DFT results

According to HSE06, the (010) surface of Ti4Ni2P3 (Amm2) (21.4 Å film) (remark: doubtful: the smearing may have much effect on the result) has a WF of 3.57 eV. According to PET-OMAD-S (machine-learned potential), AuBi2Sb (R-3m, rhombohedral) has a cell volume per atom of 27.7 Å^3/atom. At the HSE06 level, a neutral C vacancy (site 1 of 2) in a sheet of ZnB2C8N8 (19-atom cell) shows a geometric thickness (center to center of the outermost atoms) of 8.757 Å, an average outward displacement of the defect's nearest neighbors of -1.137 Å and a largest displacement of a host atom of 1.137 Å. At the r2SCAN+D3(BJ)-ATM+SOC level, a CsBr3(11-20) slab (R-3m, rhombohedral) (slab thickness = 12.8 Å) shows an electron affinity χ of 4.20 eV. At the r2SCAN level, V substituting for Ge in MgGeAs2 (I-42d) (1 in 8) shows a net spin magnetisation per cell of 1 μ_B and a highest spin moment of any atom of 1.217 μ_B. At the PBEsol level, a (110) film of SrTiF6 (about 9 Å thick (on the ordered crystal's own axes), with H for the outermost F) shows a WF of 4.67 eV. At the sX-LDA level, the (11-20) surface of In2Al2P3As (P3m1) (8.1 Å film) shows a theoretical E_gap of 2.16 eV. At the PET-OMat-S (machine-learned potential) level, a neutral vacancy on the Sr sublattice in Sr2Cu4SnGe3 (P-4m2, tetragonal) (30-atom supercell, referenced to the pure elements) shows a ΔE_f of 3.29 eV.